Calculated properties

r2SCAN+rVV10 run on rhombohedral Pd3Ge4 in R-3m, no. 166, (10-14) facet finished: surface energy = 1.10 J/m2
r2SCAN run on triclinic Nb2LiO5 in P1, no. 1, (-111) facet (remark: may be polar) finished: surface energy = 1.03 J/m2
r2SCAN run on Pr6IrO12 in R-3, (21-31) surface finished: surface energy = 0.88 J/m2
r2SCAN+rVV10 run on elpasolite NaCs2SbCl6, (210) facet finished: surface energy = 0.28 J/m2
r2SCAN run on monoclinic europium(II) orthosilicate in P2_1/c, no. 14, (001) facet finished: surface energy = 0.78 J/m2
r2SCAN run on τ-Co21Hf2B6, (111) facet finished: surface energy = 2.48 J/m2
r2SCAN run on TmPdZn in P-62m, (11-21) surface finished: surface energy = 1.23 J/m2
r2SCAN run on hexagonal Be2Co3Lu in P6/mmm, no. 191, (21-32) facet finished: surface energy = 2.39 J/m2